First-principles data

amorphous oxide with a metal composition of In:Ga:Zn = 3:1:2, O atom (neighbours Ga at 1.93 Å (which has 4 O), Zn at 1.98 Å (4 O), In at 2.27 Å (5 O), In at 2.31 Å (6 O); 2.77 Å from the defect) at an O vacancy (charge +2; the missing O was bonded to 2 In, 1 Ga and 1 Zn; nearest metals In at 1.9 Å, Ga at 2.0 Å, In at 2.6 Å, In at 2.9 Å and Zn at 3.2 Å) by r2SCAN (remark: not checked against measurements; a learned potential made the glass; includes a lasting rearrangement of the glass; without the cell's charged background, about 0.2 eV higher per unit of positive charge; with the core hole its sign may differ) -> initial-state oxygen 1s core-electron binding energy minus its mean value in the film without defects 0.77 eV, defect-induced initial-state shift in the O 1s binding energy of the same atom 0.56 eV
surface reaction of adsorbed WOCl4 with adsorbed H, giving adsorbed WOCl3 and HCl, on Si-terminated tetragonal WSi2(112) carrying 7.2 pre-adsorbed H per nm², 1.24 nm² of surface per periodic cell by RPBE//rev-vdW-DF2 (remark: the layer rearranges into a higher form than its reference, and a lower one may exist; the barrier may be too high, as the path starts above the reactants' lowest state; the barrier may be too low, as DFT didn't follow the whole path; DFT didn't follow the whole path; further bonds break past the saddle) -> activation barrier with respect to the separately adsorbed reactants 2.08 eV
hydroxylated monoclinic HfO2(-111) slab carrying 2.3 bridging and 2.3 terminal OH groups per square nanometer, band of the Hf-O stretch of O bonded to two Hf and Ru (the lower in wavenumber of 2 such; one mode per cell) at the reacting site after the step O-H* + RuCp2 → O-Ru(C5H5)* + CpH, cell covering 1.3 square nanometres by r²SCAN+rVV10 (remark: the product may have lower forms) -> mean length of the bonds involved in the stretch 2.047 angstrom, axial component of the bond's Cartesian interatomic force constant 9.3 eV/Å²
Ga2O3 in the amorphous phase, O atom (bonded to 2 Ga; 2.90 Å from the defect) at an O vacancy with one H 2.3 Å away (charge -1; as H on metal; the missing O was bonded to 3 Ga; the metals nearest to the vacant site are Ga at 1.0 Å, Ga at 1.7 Å, Ga at 3.0 Å, Ga at 3.5 Å and Ga at 3.6 Å) by r2SCAN (remark: not checked against measurements; a learned potential made the glass; metals trap two of the electrons; includes a lasting rearrangement of the glass; without the cell's charged background, about 0.2 eV higher per unit of positive charge; with the core hole its sign may differ) -> initial-state oxygen 1s core-electron binding energy minus its mean value in the film without defects -1.13 eV, defect-induced initial-state shift in the O 1s binding energy of the same atom -0.38 eV